Compound & System & Theory & Largest C–W–N bond angle [degrees] \\
\hline
gaseous W(CO)5(N2)⁺ & doublet, cation of: pentacarbonyl(dinitrogen)tungsten & ωB97X-D3(BJ) & 180 \\